Calculated properties

[GGA-PBEsol] GeO8Si2Sn (C2, no. 5): average distance between Ge and its 4 nearest neighbours = 1.743 Å, average distance between Sn and its 4 nearest neighbours = 1.945 Å
[GGA-PBE] GeO6Si2 (C2, no. 5): average distance between Ge and its 4 nearest neighbours = 1.753 Å, average distance between Si and its 4 nearest neighbours = 1.633 Å